Task: estimate the DFT (r2SCAN) result for a neutral Pb vacancy in Pb2ZrTiO6 (space group P4mm) (Pb-rich).
Answer: E_form 4.49 eV

Q: What does DFT (r2SCAN) give for a neutral Se vacancy in BaAgSeF (space group P4/nmm) (Se-rich)?
A: The E_form is 2.62 eV.

Task: estimate the DFT (r2SCAN) result for a neutral F vacancy in MgZr2F10 (space group C2/c) (site 8f at 0.09 0.22 0.06, F-rich).
Answer: E_form 5.99 eV

Task: estimate the DFT (r2SCAN) result for a neutral Tl vacancy in Er5Tl3 (space group P63/mcm) (Tl-rich).
Answer: E_form 2.25 eV

Task: estimate the r2SCAN+U result for a neutral vacancy on the Ni sublattice (V(Ni)) in β-nickel diarsenate (Ni-rich conditions) (remark: Another defect let the crystal relax to a form that is 3 meV per atom lower, so the crystal is unstable at 0 K).
Answer: E_form 5.47 eV

Task: estimate the DFT (r2SCAN) result for a neutral V vacancy in B2 VRu (space group Pm-3m) (V-rich).
Answer: E_form 1.43 eV

Task: estimate the DFT (r2SCAN) result for a neutral vacancy on the Cu sublattice (V(Cu)) in tetragonal AgCuIn2S4 (silver copper indium sulfide) (space group I-4) (Cu-rich conditions).
Answer: E_form 0.82 eV

Q: What does DFT (r2SCAN) give for a neutral vacancy on the O sublattice (V(O)) in rhombohedral Sr3YRhO6 (strontium yttrium rhodium oxide) (space group R-3c) (O-rich conditions)?
A: The E_form is 4.70 eV.